{"compound": "SnSi₄C₅", "space_group": "R3m", "system": "neutral H interstitial (Hᵢ), 40-atom supercell, elemental reference states", "method": "PET-OMat-S+D3(BJ) (machine-learned potential)", "formation enthalpy [eV]": 0.9}
{"compound": "zinc-blende GeC", "space_group": "F4̄3m", "system": "neutral Li interstitial (Liᵢ), 32-atom supercell, C-rich conditions", "method": "SevenNet-0 (machine-learned potential)", "formation enthalpy [eV]": 0.3}
{"compound": "AlGaN₂", "space_group": "P3m1", "system": "neutral H interstitial (Hᵢ), 36-atom supercell, elemental reference states", "method": "WC", "remark": "doubtful: it includes the strain energy of another functional's geometry", "formation enthalpy [eV]": 3.1}
{"compound": "MnBe₂", "space_group": "P6₃/mmc", "system": "neutral Be-site vacancy (V(Be)) (site 1 of 2), 36-atom supercell, Be-rich conditions", "method": "PET-OMat-S (machine-learned potential)", "formation enthalpy [eV]": 2.0}
{"compound": "Al2GaAs3", "space_group": "Cc", "system": "neutral Ga vacancy, 36-atom cell, from the pure elements", "method": "SevenNet-0 (machine-learned potential)", "formation enthalpy [eV]": 2.1}
{"compound": "Mo₄S₅Se₃", "space_group": "P3m1", "system": "neutral S-site vacancy (V(S)) (site 1 of 5), 36-atom supercell, elemental reference states", "method": "LDA", "remark": "doubtful: it includes the strain energy of another functional's geometry", "formation enthalpy [eV]": 3.5}
{"compound": "HfLi₂F₆", "space_group": "P3̄1m", "system": "neutral Hf on the Li site (Hf(Li)), 27-atom supercell, elemental reference states", "method": "MACE-MPA-0 (machine-learned potential)", "formation enthalpy [eV]": 6.0}
{"compound": "HfSSe", "system": "neutral Se on the S site (Se(S)) (site 1 of 3) in a sheet, 27-atom supercell, elemental reference states", "method": "PBEsol", "remark": "doubtful: it includes the strain energy of another functional's geometry", "formation enthalpy [eV]": 0.4}
{"compound": "rutile ZnF2", "space_group": "P42/mnm", "system": "neutral F interstitial, 24-atom cell, Zn-rich", "method": "r2SCAN", "remark": "doubtful: it includes the strain energy of another functional's geometry", "formation enthalpy [eV]": 5.0}
{"compound": "cubic InN", "system": "neutral In-site vacancy (V(In)), 32-atom supercell, N-rich conditions", "method": "PBE+D3(BJ)", "remark": "doubtful: it includes the strain energy of another functional's geometry", "formation enthalpy [eV]": 6.5}
{"compound": "Pb₂BrI₃", "space_group": "P3m1", "system": "neutral Pb-site vacancy (V(Pb)) (next to 3 Br and 3 I), 24-atom supercell, elemental reference states", "method": "PBE+D3", "remark": "doubtful: it includes the strain energy of another functional's geometry", "formation enthalpy [eV]": 3.8}
{"compound": "half-Heusler PdYSb", "space_group": "F4̄3m", "system": "neutral Sb-site vacancy (V(Sb)), 24-atom supercell, elemental reference states", "method": "PBE", "formation enthalpy [eV]": 3.8}
{"compound": "Ni₄ZrSrP₄", "space_group": "C2/m", "system": "neutral P-site vacancy (V(P)) (site 1 of 2), 30-atom supercell, elemental reference states", "method": "r2SCAN", "formation enthalpy [eV]": 2.3}
{"compound": "BaSi₂", "space_group": "P6/mmm", "system": "neutral Ba-site vacancy (V(Ba)), 36-atom supercell, Ba-rich conditions", "method": "PBEsol", "formation enthalpy [eV]": 3.1}
{"compound": "WPbO₄", "space_group": "C2/c", "system": "neutral W-site vacancy (V(W)), 24-atom supercell, elemental reference states", "method": "PBEsol", "remark": "doubtful: it includes the strain energy of another functional's geometry", "formation enthalpy [eV]": 12.9}
{"compound": "Al₂Na₂SiGe", "space_group": "P4mm", "system": "neutral Al-site vacancy (V(Al)), 24-atom supercell, elemental reference states", "method": "LDA", "remark": "doubtful: it includes the strain energy of another functional's geometry", "formation enthalpy [eV]": 1.5}
{"compound": "SnTiS₃Se", "space_group": "P3m1", "system": "neutral S on the Sn site (S(Sn)), 24-atom supercell, elemental reference states", "method": "PET-OMat-S+D3(BJ) (machine-learned potential)", "formation enthalpy [eV]": 2.6}
{"compound": "InAlPAs", "space_group": "R3m", "system": "neutral As-on-In antisite, 28-atom cell, from the pure elements", "method": "PW91", "remark": "doubtful: it includes the strain energy of another functional's geometry", "formation enthalpy [eV]": 1.7}
{"compound": "Si₂GeSn", "space_group": "P3m1", "system": "neutral Sn-site vacancy (V(Sn)), 36-atom supercell, elemental reference states", "method": "PET-OMat-S (machine-learned potential)", "formation enthalpy [eV]": 1.7}
{"compound": "ZnSiN2", "space_group": "P3m1", "system": "neutral Zn-on-Si antisite, 36-atom cell, from the pure elements", "method": "revPBE+D3", "remark": "doubtful: it includes the strain energy of another functional's geometry", "formation enthalpy [eV]": 1.4}
{"compound": "MgZn3O4", "space_group": "I-42m", "system": "neutral Mg-on-Zn antisite (site 1 of 2), 32-atom cell, from the pure elements", "method": "PBE", "formation enthalpy [eV]": -2.4}
{"compound": "MoWTaN₃", "space_group": "P3m1", "system": "neutral C interstitial (Cᵢ), 24-atom supercell, elemental reference states", "method": "MACE-MPA-0 (machine-learned potential)", "formation enthalpy [eV]": 4.3}
{"compound": "YAuPb", "space_group": "F-43m", "system": "neutral Y-on-Pb antisite, 24-atom cell, from the pure elements", "method": "PET-MAD-S 1.6 (machine-learned potential)", "formation enthalpy [eV]": 1.1}
{"compound": "w-AlN", "system": "neutral Al-site vacancy (V(Al)), 36-atom supercell, Al-rich conditions", "method": "PBE", "formation enthalpy [eV]": 9.1}